First-principles data

Within GFN1-xTB (tight binding), rock-salt AsIn (+1.6% axial strain in the [110] direction) is found to have a strain energy per atom of -0.397 meV per atom and a longitudinal stress in uniaxial tension (+) or compression (−) of -0.228 GPa.

trigonal GeSi5Sn2 (P3m1, no. 156) (+0.5% axial strain in the [11-20] direction) was studied in GFN1-xTB (tight binding), where its strain energy per atom equals 0.125 meV per atom and its longitudinal stress in uniaxial tension (+) or compression (−) equals 0.351 GPa.

A sheet of TlI (+1.5% biaxial strain in its plane) was studied in DFT-PBE, where its strain energy per atom equals 2.282 meV per atom and its mean in-plane stress (σxx + σyy)/2 (negative in compression) equals 0.361 N/m.

tetragonal AlGaP2 (P-4m2, no. 115) (+1.6% axial strain in the [100] direction) was studied in DFT-PBE, where its strain energy per atom equals 2.043 meV per atom and its longitudinal stress in uniaxial tension (+) or compression (−) equals 1.991 GPa.

Within MACE-MPA-0 (machine-learned potential), orthorhombic Si4TiV2W (Pmm2, no. 25) ((100) in-plane biaxial strain of -0.75%) is found to have a strain energy per atom of 2.072 meV per atom and a mean in-plane stress σ∥ (positive = tensile) of -0.315 GPa.

Within EAM (force field), tetragonal Al3CoNi2 (P4/mmm, no. 123) (+2% (001) biaxial strain, out-of-plane dimension fixed) is found to have a strain energy per atom of 9.736 meV per atom and a mean in-plane stress σ∥ (positive = tensile) of 6.546 GPa.

orthorhombic Al6TaTi (Cmmm, no. 65) ((001) in-plane biaxial strain of +3%) was studied in EAM (force field), where its strain energy per atom equals 10.63 meV per atom and its mean in-plane stress σ∥ (positive = tensile) equals 2.726 GPa.

rhombohedral Cd4SSeTe2 (R3m, no. 160) ((0001) in-plane biaxial strain of +1.5%) was studied in Stillinger-Weber (force field), where its strain energy per atom equals 3.900 meV per atom and its mean in-plane stress σ∥ (positive = tensile) equals 1.390 GPa.

Within GFN1-xTB (tight binding), monoclinic AlGaIn4N6 (Cm, no. 8) (+2% strain along the [001] axis, no transverse cell relaxation) is found to have a strain energy per atom of 2.356 meV per atom and a longitudinal stress in uniaxial tension (+) or compression (−) of 2.370 GPa.

Within GFN1-xTB (tight binding), SnSiGe2 (R3m) (+1.6% biaxial strain in the (0001) plane) is found to have a strain energy per atom of 4.540 meV per atom and a mean in-plane stress σ∥ (positive = tensile) of 1.749 GPa.

orthorhombic O4ScTa (Pnc2, no. 30) (+0.8% axial strain in the [001] direction) was studied in MACE-MPA-0 (machine-learned potential), where its strain energy per atom equals 0.372 meV per atom and its longitudinal stress in uniaxial tension (+) or compression (−) equals 1.244 GPa.

Within RPBE, orthorhombic CoNi2Si6 (Immm, no. 71) ((001) in-plane biaxial strain of -0.75%) (remark: doubtful: it includes the strain energy of another functional's geometry) is found to have a strain energy per atom of 8.528 meV per atom.

Within PET-OMAD-S+D3(BJ) (machine-learned potential), Bi2Sb2Se3Te3 (R3m) (+2% uniaxial strain along [11-20], other dimensions held) is found to have a strain energy per atom of 2.595 meV per atom and a longitudinal stress in uniaxial tension (+) or compression (−) of 1.427 GPa.

Within DFT-PBEsol, anatase HfO2 ((001) in-plane biaxial strain of -1%) is found to have a strain energy per atom of 2.667 meV per atom and a mean in-plane stress σ∥ (positive = tensile) of -2.941 GPa.

trigonal CdSSeZn (P3m1, no. 156) ((0001) in-plane biaxial strain of -0.75%) was studied in DFT (LDA), where its strain energy per atom equals 1.017 meV per atom and its mean in-plane stress σ∥ (positive = tensile) equals -0.850 GPa.

Within DFT-PBEsol, MgCdZn2Te4 (Cm) (+1.5% biaxial strain in the (001) plane) is found to have a strain energy per atom of 2.437 meV per atom and a mean in-plane stress σ∥ (positive = tensile) of 0.895 GPa.

Within MACE-MPA-0+D3(BJ) (machine-learned potential), Cs2AgInCl6 double perovskite (Fm-3m) (-2% uniaxial strain along [111]) is found to have a strain energy per atom of 1.023 meV per atom and a longitudinal stress in uniaxial tension (+) or compression (−) of -0.558 GPa.

monoclinic AlGa3N4 (Pm, no. 6) ((001) in-plane biaxial strain of +2%) was studied in GFN1-xTB (tight binding), where its strain energy per atom equals 6.128 meV per atom and its mean in-plane stress σ∥ (positive = tensile) equals 3.696 GPa.

Within PET-OMat-S (machine-learned potential), monoclinic O3W (P2_1/c, no. 14) ((001) in-plane biaxial strain of +2%) (remark: doubtful) is found to have a strain energy per atom of 13.21 meV per atom and a mean in-plane stress σ∥ (positive = tensile) of 6.378 GPa.

Within DFT-r2SCAN, rhombohedral Cu2O24P6TeTi3 (R3, no. 146) ((0001) in-plane biaxial strain of -1.5%) is found to have a strain energy per atom of 2.861 meV per atom and a mean in-plane stress σ∥ (positive = tensile) of -2.282 GPa.

Ga2TeSe (P-3m1) (-3.6% uniaxial strain along [0001]) was studied in PBE+D3(BJ), where its strain energy per atom equals 5.022 meV per atom and its longitudinal stress in uniaxial tension (+) or compression (−) equals -1.644 GPa.

Within MACE-MPA-0 (machine-learned potential), L21 MnNi2Sn ((111) in-plane biaxial strain of -0.8%) is found to have a strain energy per atom of 1.705 meV per atom and a mean in-plane stress σ∥ (positive = tensile) of -2.479 GPa.

tetragonal As4Ba8H2O (I4/mmm, no. 139) (-0.5% axial strain in the [001] direction) was studied in DFT-PBEsol, where its strain energy per atom equals 0.176 meV per atom and its longitudinal stress in uniaxial tension (+) or compression (−) equals -0.383 GPa.

orthorhombic Sb2Te3 (Pnma, no. 62) (+3% (100) biaxial strain, out-of-plane dimension fixed) was studied in DFT (LDA), where its strain energy per atom equals 14.38 meV per atom and its mean in-plane stress σ∥ (positive = tensile) equals 2.181 GPa.